| Formula | Symmetry | System | Functional | Drude plasma energy ħω_p [eV] |
|---|---|---|---|---|
| MgAl₂ | I4/mmm | - | r2SCAN, from the optical spectrum | 9.98 |
| ZrBrCl2 | Cmcm | - | r2SCAN, from the optical spectrum | 2.60 |
| Re2Cu8Al5 | I4/mmm | wavelength: 633, thickness: 10 | r2SCAN+rVV10, from the optical spectrum | 5.49 |
| NaLi3N | R3m | - | r2SCAN+rVV10, from the optical spectrum | 2.83 |
| CaAu | Pm-3m | - | r2SCAN, from the optical spectrum | 6.98 |
| Ca₅Pb₃ | P6₃/mcm | - | r2SCAN, from the optical spectrum | 1.87 |
| SrPt₂Al₂ | P4/nmm | - | r2SCAN+rVV10, from the optical spectrum | 4.95 |
| ThAsPo₂ | Cmcm | - | r2SCAN+rVV10, from the optical spectrum | 6.12 |
| LuCuSi | P63/mmc | wavelength: 633, thickness: 10 | PBEsol, from the optical spectrum | 3.63 |
| CaYPd₄Au₂ | I4/mmm | wavelength: 633, thickness: 10 | r2SCAN, from the optical spectrum | 4.46 |
| HfZrBI₂ | P3m1 | wavelength: 633, thickness: 10 | r2SCAN, from the optical spectrum | 3.28 |
| YAu₆ | R-3 | - | r2SCAN, from the optical spectrum | 5.49 |
| NaCu₄As | Cmcm | - | r2SCAN+rVV10, from the optical spectrum | 4.47 |
| Mg₃PdAl₅ | P-62m | - | r2SCAN, from the optical spectrum | 5.47 |
| LuCo2Si2 | I4/mmm | wavelength: 633, thickness: 10 | PBEsol, from the optical spectrum | 4.04 |
| AcNi₂As₂ | I4/mmm | - | r2SCAN, from the optical spectrum | 4.40 |